First-principles data

We ran LAK on r2SCAN geometries on Se-doped 4H-SiC (P6₃mc, 3.0×10²¹ cm⁻³, 6.25% of Si sites substituted) (neutral impurity under periodic boundary conditions, cubic-like (k) site surrounded by 4 C, site-symmetry group m (C_s), cell held at the undoped r2SCAN lattice, without spin-orbit coupling) (remark: not checked against measurements; another form is close in energy, and other methods may prefer it) and found that its shift of the valence band edge on doping (aligned at the host's cores) is -0.038 eV, its spectral weight kept by the valence band edge is 86 % and its share of the valence band edge on Se is 3.8 %.
When Li at the Ga position adjacent to O at the N position (Li_Ga–O_N) in gallium nitride (GaN) (charge 0, spin 1/2, about Cs symmetry, nucleus: O with 3 Ga at 1.95 to 1.97 Å and 1 Li at 2.01 Å, part of the defect, 3.49 Å from the atom with the most spin) is calculated with HSE06 hybrid DFT, the isotropic ¹⁷O hyperfine coupling a is 0.00 MHz, the axial ¹⁷O hyperfine coupling b (A∥ = a + 2b) is -0.68 MHz, the quadrupole coupling eQVzz/h of ¹⁷O is 4.20 MHz, the field-gradient asymmetry η is 0.02, the net spin on the atom (in its Voronoi cell) is 0.003 electrons and the net p spin on the atom (in its PAW sphere) is 0.002 electrons.
When an As vacancy near the interface of HfO2 on In-terminated InAs(001) (5.0 Å into the InAs from interface 1, the upper cation-terminated (001) face of InAs against HfO2, at a site bonded to 4 In) is calculated with HSE06 hybrid DFT (remark: one site in one model; this method missed its lab check), the isotropic In-115 hyperfine coupling of the atom with the most spin (charge state -2) is 2774.6 MHz.
We ran r2SCAN meta-GGA on an O vacancy near the nitrided SiO₂/4H-SiC interface (polar faces) (2.1 Å into the amorphous SiO2 from interface 1, the Si face, (0001), of 4H-SiC against nitrided SiO2, total charge 0, reaction: Si-Si + H2O → Si-OH + H-Si) (remark: one path at one site in one model; not checked against measurements) and found that its forward barrier is 0.75 eV, its reverse barrier is 2.64 eV and its reaction energy (final less initial state) is -1.89 eV.
We ran r2SCAN meta-GGA on the substitutional Ti-S pair (both on Mo sites) in molybdenum (Mo) (Im-3m, No. 229) (periodic simulation cell of 108 sites) and found that its Ti-S distance (in the most stable configuration found) is 2.75 Å.
When O at the P position adjacent to Si at the Ga position (O_P–Si_Ga) in gallium phosphide (GaP) (charge +1, spin 1/2, about Cs symmetry, nucleus: Si with 1 O at 1.64 Å and 3 P at 2.27 to 2.34 Å, part of the defect, 3.9 Å from the atom with the most spin) is calculated with HSE06 hybrid DFT (remark: this charge is never the stable one; the isotropic part lacks core polarization), the principal ²⁹Si hyperfine value (smallest in size) is -8.82 MHz, the principal ²⁹Si hyperfine value (middle in size) is -8.99 MHz and the principal ²⁹Si hyperfine value (largest in size) is -16.0 MHz.
We ran LC-ωPBE-D3(BJ)/SMD//B3LYP-D4 on the wet-etch step in which aqueous OH⁻ breaks the Ge-O bond of the SiGe oxide model Ge(OH)₃-OSiH₃ (6 added explicit waters, c(etchant) = 1 mol/L, associative path instead of the lowest path located) (remark: this method missed its lab check) and found that its Gibbs energy barrier at 25 °C (largest rise from the reactants or any minimum reached first) is 36.2 kJ/mol.
We ran r2SCAN + one-dimensional multiphonon theory with HSE06 coupling on Au at the Zr position (Au_Zr) in monoclinic zirconia (total spin moment of 1 μB in the -2 charge state and 0 μB in the -3 charge state, with a metastable structure in the -3 charge state) (remark: depends on where the coupling is taken; such values missed their lab check badly, and real capture can be far faster) and found that its direct multiphonon capture cross-section at 300 K (electron capture at charge -2) is 2.2e-17 cm².
When the surface reaction CH₂C(CH)NH₂* → CH₂C(CH)NH* + H* over θ-CuAl₂(101) (Al/Cu termination) is calculated with rev-vdW-DF2 (remark: this method missed its lab check; the surface itself rearranges), the activation barrier from the adsorbed reactant is 1.28 eV.
We ran PBEsol on HSE06 geometries on a Ga-on-As antisite adjacent to N at the As position (Ga_As–N_As) in gallium arsenide (GaAs) (charge 0, spin 1, about Cs symmetry, nucleus: As with 4 Ga at 2.45 to 2.47 Å, 4.02 Å from the atom with the most spin, mean of 2 alike, the lower in isotropic coupling's size of 2 such) (remark: the ground state is unsure) and found that its quadrupole coupling eQVzz/h of ⁷⁵As is 8.15 MHz and its net spin on the atom (in its Voronoi cell) is 0.043 electrons.
When the elementary step Al(CH₃)₂Cl* → Al(CH₃)Cl* + CH₃* over the Al/Sc termination of Al₃Sc(111) after deposition of 16.4 Al atoms per nm² (surface cell area 1.16 nm²) is calculated with harmonic transition-state theory on optB88-vdW//rev-vdW-DF2 (remark: the same calculation in rev-vdW-DF2 missed its lab check on clean surfaces' barriers; the surface itself rearranges; an adsorbed state may be short-lived; the saddle has no imaginary mode on a rigid slab; may be too fast, as any rise to the separated fragments isn't counted), the log10 of the forward rate constant in s⁻¹ (200 °C) is 9.4, the log10 of the forward rate constant in s⁻¹ (300 °C) is 9.8 and the log10 of the forward rate constant in s⁻¹ (400 °C) is 10.1.
We ran r2SCAN on HSE06 geometries on Rh at an interstitial site (Rhᵢ) in β-silicon nitride (charge +1, spin 1, about S6 symmetry, nucleus: Si with 4 N at 1.72 to 1.76 Å, 3.47 Å from the atom with the most spin, mean of 6 alike) and found that its net spin on the atom (in its Voronoi cell) is 0.002 electrons.
We ran rev-vdW-DF2 on an ordered monolayer of the carboxylic acid C3H6O2 (R-COOH → RCOO* + ½ H2, R = ethyl) on clean Au(111) single-crystal surface (5.49 molecules/nm², 2 per cell) (remark: not checked against measurements; without the herringbone reconstruction) and found that its reaction energy per molecule (from the uncoated surface and the gas, negative if favourable) is 0.08 eV, its reaction energy per area (from the uncoated surface and the gas, negative if favourable) is 0.5 eV/nm² and its work function of the uncoated surface is 5.48 eV.
When an ordered monolayer of the phosphonic acid C18H39O3P (R-PO(OH)2 → RPO3H* + H*, R = octadecyl, H* on a surface anion) on bare hexagonal La2O3(0001) (2.99 molecules per nm², 2 per cell) is calculated with r2SCAN+rVV10 on rev-vdW-DF2 geometries (remark: not checked against measurements; protons moved, so the layer isn't quite the equation's product; includes a rearrangement of the surface), the reaction energy per molecule (from the uncoated surface and the gas, negative if favourable) is -5.37 eV.
We ran HSE06 ΔSCF on r2SCAN+rVV10 geometries on an O atom (in HO2; bonded to O, and to C of the surface) of reacted O2 (turned into HO2 (with H from the slab, on C)) on hydrogen-terminated 4H-SiC(000-1) with a single C–H bond on every outermost C atom (adsorbed at an areal density of 1.02/nm²) (remark: other products may be lower; less sure, as electrons probably drifted into a level that the hole pulls down) and found that its core-level O 1s binding energy (from the vacuum level of the adsorbate-free surface, calibrated to one measured line) is 536.82 eV.
When Ti at the Al position adjacent to H at an interstitial site (Ti_Al–Hᵢ) in aluminum nitride (AlN) (charge -2, spin 1, about Cs symmetry, nucleus: Al with 4 N at 1.84 to 1.93 Å, 3.04 Å from the atom with the most spin, mean of 2 alike) is calculated with DD-PBE0 on HSE06 geometries, the quadrupole coupling eQVzz/h of ²⁷Al is -6.23 MHz and the net spin on the atom (in its Voronoi cell) is 0.028 electrons.
We ran RPBE//rev-vdW-DF2 on adsorbed Al(CH₃)₃ on the aluminum-terminated (110) surface of Al₃Ta already bearing 8.6 CH₃ per square nanometer (surface cell area 1.4 nm²) (remark: the same calculation in rev-vdW-DF2 missed its lab check on clean surfaces; an adsorbed state may be short-lived; it may split as it lands; the layer has a lower arrangement that the search missed) and found that its adsorption energy (negative if bound) is 0.16 eV.
We ran r2SCAN+rVV10 on the band of the rock of CH3 bonded to Al (the higher in wavenumber of 2 such; one mode per cell) at the reacting site after the step AlMe2(OiPr) → AlMe(OiPr)* + Me* on uncovered (0001) face of ruthenium (cell area 1.0 nm²) (remark: the product may have lower forms) and found that its share of the named motion in the band is 76 %.
We ran rev-vdW-DF2 on the reaction Ni(CH2CHCH2)2* → Ni(CH2CHCH2)* + CH2CHCH2* on Al/Ni-terminated NiAl(110) precovered with 2.1 CH3CH(CH2)CH3 per nm² (0.94 nm² cell) and found that its Ni-C distance in the transition state (breaking bond) is 2.90 Å, its magnitude of the transition state's imaginary frequency (rigid slab) is 77 cm-1, its net Bader charge on the adsorbate in the transition state is -1.13 e and its zero-point correction to the forward barrier is -0.03 eV.
When SiHCl3 adsorbed on Co/Si-terminated CoSi(100) precovered with 3.4 CH2CHCH2 per nm² (1.17 nm² cell) is calculated with optB88-vdW//rev-vdW-DF2 (remark: the same calculation in rev-vdW-DF2 missed its lab check on clean surfaces; the layer rearranges into a higher form than its reference, and a lower one may exist; a pose with a barely broken bond is lower; an adsorbed state may be short-lived; it may split as it lands), the change in adsorption energy from the clean surface (positive if weaker) is 0.32 eV.
When Mg_5 cluster on monolayer MoSe₂ (lowest total energy among the structures sampled, no cluster-surface reaction) is calculated with r2SCAN+rVV10 (remark: this method missed its lab check; a larger cell may hold a lower, longer shape), the energy to detach one atom as an isolated adatom is 0.73 eV.
When an O atom (bonded to 1 In and 2 Ga at 1.86 to 2.10 Å) in amorphous indium gallium oxide with an atomic In:Ga ratio of 1:1 (pristine, quenched model 7) is calculated with HSE06 on r2SCAN geometries (remark: such values missed their lab check; a learned potential made the glass), the quadrupole coupling C_Q of ¹⁷O is 5.15 MHz.
We ran ωB97X-D3(BJ) on the protonolysis reaction ReF₆(g) + N₂H₄(g) → Re(NH₂NH)F₅(g) + HF(g) and found that its H-F distance (new bond in the second product) is 0.93 Å and its H-F Mayer bond order (new bond in the second product) is 0.97.
When a single Hf adatom on bare TiN(111), ending in Ti is calculated with transition-state theory on rev-vdW-DF2 (remark: the same calculation in r2SCAN+rVV10 missed its lab check on barriers; the search for paths was incomplete; the program warned about an electronic state; only a scale, as the barrier is under 3 kT), the rate per path of hopping in the easiest direction (400 °C) is 8.9e+10 s⁻¹.